Simulation summary

SCAN+rVV10 gives tetragonal Co-Ag-Al compound Co₂Ag₃Al₃ [P4/mmm, No. 123] (under 2.5 GPa) a DOS near E_F (about ±0.2 eV) of 0.335 states/eV per atom, a DOS spin polarization near E_F of -12.61 % and a largest local magnetic moment (spin contribution) of 1.208 μB.

PBEsol predicts that tetragonal Mn₄MgSe₂Te₃ [I4̄m2, No. 119] has a computed E_g of 0.00 eV.

PET-OMat-S (machine-learned potential) gives Mg2Au2Ga [Immm] a volume per atom of 19.4 Å³ per atom.

r²SCAN predicts that Ag2PbS3 [Cmc21] (remark: doubtful: the gap is so narrow that the bands may be crossed or inverted) has a computed E_g of 0.04 eV.

r²SCANh predicts that Cu2ZnGeSe4 [Pmn21] (-1.6% biaxial strain in the (100) plane) has a computed E_g of 0.88 eV. Measurements on unstrained Cu2ZnGeSe4 (phase not stated) find a band gap of 1.6 eV (direct).

LDA gives orthorhombic cadmium tin sulfide Cd₂SnS₃ [Immm, No. 71] a DOS near E_F (about ±0.4 eV) of 0.133 states/eV per atom.

vdW-DF-cx gives tetragonal Sc-Hf-Pd compound Sc₂HfPd [P4/mmm, No. 123] a bulk modulus K of 99 GPa.

PBEsol predicts that hexagonal Ti-Pt-Al compound Ti₂PtAl₃ [P6₃/mmc, No. 194] (+2% isotropic strain within the (0001) plane) has a strain perpendicular to the (0001) plane of -1.292 %.

revTPSS predicts that tetragonal Mg-Ru-Ag compound Mg₄RuAg₃ [P4/mmm, No. 123] has a DOS near E_F (about ±0.2 eV) of 0.565 states/eV per atom.

PBEsol gives orthorhombic Ca-Ir-Pd compound CaIrPd [Imma, No. 74] a volume per atom of 17.8 Å³ per atom.

HSE06 gives triclinic lead cadmium tin selenide Pb₂Cd₂SnSe₅ [P1, No. 1] (remark: doubtful: it includes the strain energy of another functional's geometry) an energy relative to the ordered C2/m structure of -6.837 meV/atom.

PBEsol predicts that trigonal Fe-Co compound Fe₃Co₂ [P3̄m1, No. 164] has a lattice constant a of 3.857 Å, a c-axis lattice parameter of 4.748 Å, a crystal density of 7.750 g/cm3, a mean nearest-neighbor separation of 2.322 Å, a shortest Fe–neighbor distance in the first coordination shell of 2.316 Å and a distance from Fe to its farthest first-shell neighbor of 2.795 Å.

r²SCAN+SOC gives tetragonal calcium platinum palladium phosphide Ca₂Pt₂Pd₂P₃ [I4̄m2, No. 119] a computed E_g of 0.00 eV.

MACE-MPA-0 (machine-learned potential) predicts that rhombohedral In₂PtGeO₆ [R3, No. 146] (+1.2% strain applied along the [0001] axis) has a volume per atom of 12.3 Å³ per atom.

r²SCAN predicts that tetragonal Ti-Ag-Al compound TiAg₂Al [P4/mmm, No. 123] has a lowest q = 0 optical phonon frequency ν_opt (minus sign if imaginary) of 88.86 cm^-1.

r²SCAN gives orthorhombic hafnium tantalum nitride HfTa₂N [Cmc2₁, No. 36] a volume per atom of 15.4 Å³ per atom.

PET-OMat-S+D3(BJ) (machine-learned potential) predicts that hexagonal ScGa₂B₃N₆ [P6̄2m, No. 189] (remark: doubtful: it relaxed to a cell whose proportions differ from the given one's by over 8%) has a volume per atom of 13.0 Å³ per atom.

r²SCAN predicts that Mg2Cd3SeTe4 [Cm] has a crystal density of 4.880 g/cm3, a mean nearest-neighbor separation of 2.729 Å, a lattice constant a of 15.04 Å, a b-axis lattice constant of 4.561 Å, a c-axis lattice parameter of 11.13 Å and a β (conventional cell) of 119.7 °.

PET-OMAD-S (machine-learned potential) gives orthorhombic PbY₄PTe₂ [Imma, No. 74] a volume per atom of 27.1 Å³ per atom.

vdW-DF-cx predicts that YSb [Pm-3m] (on the lattice of LaSb) (remark: doubtful) has a mean magnitude of the group velocity on the Fermi surface of 3.385 10⁵ m/s.

r²SCAN gives orthorhombic Fe-Rh-Pt-Ni compound Fe₂Rh₃Pt₂Ni [Pmm2, No. 25] a crystal density of 13.25 g/cm3, a mean nearest-neighbor separation of 2.592 Å, a lattice constant a of 2.735 Å, a b-axis lattice constant of 5.455 Å, a c-axis lattice parameter of 7.303 Å and an average distance from the Rh site to its 13 nearest neighbors of 2.745 Å.

HSE06 predicts that orthorhombic barium calcium arsenide Ba₂CaAs₂ [Ibam, No. 72] has a crystal density of 4.308 g/cm3, a mean nearest-neighbor separation of 3.058 Å, a lattice constant a of 7.955 Å, a b-axis lattice constant of 12.99 Å, a c-axis lattice parameter of 6.931 Å and an average distance from the Ca site to its 4 nearest neighbors of 2.928 Å.

r²SCAN predicts that rhombohedral ordered Hf₀.₂Ti₀.₈C [R3̄m, No. 166] (+1.5% strain applied along the [112̄0] axis) has a c-axis lattice parameter of 37.90 Å, a crystal density of 6.649 g/cm3, a mean nearest-neighbor separation of 2.186 Å, a shortest Ti–neighbor distance in the first coordination shell of 2.177 Å, a distance from Ti to its farthest first-shell neighbor of 2.201 Å and an average lateral strain of -0.293 %.

PBEsol+SOC predicts that cubic lithium cobalt silicide LiCo₂Si [Fm3̄m, No. 225] has a DOS near E_F (about ±0.2 eV) of 0.600 states/eV per atom.

MVS predicts that trigonal Pb-Bi compound Pb₇Bi₂ [P3̄1m, No. 162] (-2.4% isotropic strain within the (0001) plane) (remark: doubtful: the k-mesh, or the interpolation on it, may be too coarse) has a DOS near E_F (about ±0.2 eV) of 0.642 states/eV per atom.

PBEsol predicts that tetragonal ordered Cd₀.₈Zn₀.₂S [I4̄m2, No. 119] (-1.6% isotropic strain within the (001) plane) has a photon energy at which the absorption coefficient reaches 10 μm⁻¹ of 2.748 eV, a R(589 nm) of 21.41 %, a real refractive index (589 nm) of 2.692, a real refractive index (193 nm) of 2.119 and an optical extinction coefficient at a wavelength of 193 nm of 1.839.

PBEsol+DMFT predicts that rhombohedral hafnium vanadium sulfide Hf₃VS₈ [R3̄m, No. 166] has a maximum long-time d-shell magnetic moment in the paramagnetic phase of 1.002 μB, an instantaneous d-shell moment (maximum over sites) of 1.897 μB and a QP mass enhancement of 1.839.

HSE06 predicts that Y4SnN5 [I4/m] has a computed E_g of 0.00 eV.

r²SCAN+D3(BJ) gives monoclinic tantalum titanium selenide TaTi₂Se₆ [C2/m, No. 12] (-2.4% isotropic strain within the (001) plane) a DOS near E_F (about ±0.2 eV) of 0.404 states/eV per atom, a strain energy of 6.371 meV/atom and a mean in-plane stress (negative in compression) of -1.832 GPa.

LAK gives monoclinic K₂CN₂ (potassium carbodiimide) [C2/m, No. 12] a formation energy of -0.69 eV/atom.

HSE06+BSE predicts that monoclinic C₂H₆Zn [P2₁/c, No. 14] (under 2 GPa) has a binding energy of the first direct exciton of 1.072 eV, an optical gap (lowest bright exciton) of 4.935 eV and a refractive index at 589 nm including excitonic effects of 1.971.

PET-OMat-S (machine-learned potential) predicts that Mg2Cd5O7 [Imm2] has a volume per atom of 15.5 Å³ per atom.